DFT results

r²SCAN run on rhombohedral MgTa2C in R3m, No. 160 finished: formation energy from the elements = -0.36 eV atom⁻¹